r2SCAN meta-GGA gives Eu3CrO6 (space group Cmc21) a formation energy per atom of -3.0 eV per atom.